DFT results

## Pd2InF8 (space group C2/m), +1% uniaxial strain along [010], other dimensions held
PET-MAD-S 1.6 (machine-learned potential) results
remark: without LO-TO splitting
ω<sub>max</sub>(Γ): 578 cm^-1

## Sr2AlO3H (space group I4mm)
PBEsol results
V/N: 12.8 A^3/atom

## cobalt monoboride (space group #62), +3% (010) biaxial strain
PBEsol results
lowest ω<sub>opt</sub>(Γ) (< 0 if imaginary): 183.7 cm^-1

## Cu<sub>2</sub>SrO<sub>2</sub> (space group #141), +1% (001) biaxial strain
PBEsol results
calculated energy band gap: 1.79 eV
expt.: Cu2SrO2 (I41/amd): band gap 3.2 eV (p-type)

## GaZn<sub>2</sub>NO<sub>2</sub> (space group #36)
PBEsol+U results
calculated minimum direct band gap: 1.812 eV

## Fe5Co (space group P-62m)
HISS results
density of electronic states g(E) within roughly 0.4 eV on either side of the Fermi level: 0.461 states/eV per atom

## Ga<sub>3</sub>In<sub>2</sub>P<sub>2</sub>As<sub>3</sub> (space group #44), -1% (001) biaxial strain
r2SCAN results
V/N: 23.6 A^3/atom

## Pt2AgGa2 (space group P-3m1)
r2SCAN results
lowest ω<sub>opt</sub>(Γ) (< 0 if imaginary): 69.56 cm^-1

## Zr<sub>4</sub>CN<sub>3</sub> (space group #47)
r2SCAN results
remark: without LO-TO splitting
ω<sub>max</sub>(Γ): 575 cm^-1

## Li3Bi (space group P63/mmc)
HSE06 results
calculated minimum direct band gap: 1.426 eV

## Hg<sub>2</sub>Cd<sub>3</sub>S<sub>5</sub> (space group #160), -2% axial strain in the [0001] direction
HSE06 results
V/N: 25.5 A^3/atom

## GaAl<sub>3</sub>PSb<sub>3</sub> (space group #38)
HISS+SOC results
V/N: 26.6 A^3/atom

## TiPt2Ni (space group P4/mmm)
optPBE-vdW results
density of electronic states g(E) within roughly 0.2 eV on either side of the Fermi level: 0.387 states/eV per atom
average v<sub>F</sub>: 2.421 10⁵ m/s

## Cu<sub>2</sub>SrSiAs (space group #107)
LDA results
V/N: 16.9 A^3/atom

## CdSiN2 (space group I-42d), +2.4% biaxial strain in the (001) plane, other dimensions held
r2SCAN results
calculated minimum direct band gap: 2.448 eV

## VNa<sub>2</sub>KO<sub>4</sub> (space group #121), 5 GPa
PBEsol results
lowest ω<sub>opt</sub>(Γ) (< 0 if imaginary): 143.0 cm^-1

## ZnCd<sub>3</sub>S<sub>3</sub>Se (space group #156)
HSE06 results
calculated minimum direct band gap: 1.776 eV

## SnLiCsBr<sub>4</sub>Cl<sub>2</sub> (space group #5), -1% (001) biaxial strain
PBEsol results
lowest ω<sub>opt</sub>(Γ) (< 0 if imaginary): 29.27 cm^-1

## CsKNa2Te2 (space group P4mm), +2.4% biaxial strain in the (110) plane, other dimensions held
PBEsol results
calculated minimum direct band gap: 1.806 eV

## AuS<sub>2</sub>I (space group #20)
BEEF-vdW results
formation energy: -0.12 eV/atom

## TiHfCN (space group #160)
PBEsol results
ρ(300 K): 13.2 uOhm cm

## AlIn<sub>4</sub>Sb<sub>5</sub> (space group #119)
PBEsol results
remark: without LO-TO splitting
ω<sub>max</sub>(Γ): 300 cm^-1

## GaIn<sub>2</sub>YO<sub>6</sub> (space group #187)
PBEsol results
remark: without LO-TO splitting
ω<sub>max</sub>(Γ): 679 cm^-1

## Ni<sub>5</sub>GeSn (space group #123)
HSE06 results
density of electronic states g(E) within roughly 0.2 eV on either side of the Fermi level: 0.222 states/eV per atom